DFT results

transition-state theory on rev-vdW-DF2//r2SCAN+rVV10 (no better than guessing on published processes) run on TiN(111) with a full O layer on the sites of the next N layer and one third of the O terminated by H, versus amorphous SiO2 (4.1 OH/nm²), initial uptake of tricarbonyl(trimethylenemethane)ruthenium after the inhibitor (dimethylamino)trimethylsilane (100 Pa; a layer with a one-molecule gap in each cell wherever it stays), precursor partial pressure 10 Pa (remark: this method missed its lab check on sticking probabilities; first steps on ideal surfaces, not a film's selectivity; one patch of a glass that a learned potential made; the reference surface relaxed to a lower form; the slab has a lower form; this approach missed its lab check on selectivity; uptake on SiO2 is rough; uptake on oxidised TiN is rough) finished: log₁₀ of the uptake selectivity ratio, oxidized TiN over SiO2, at 150 °C = 4.0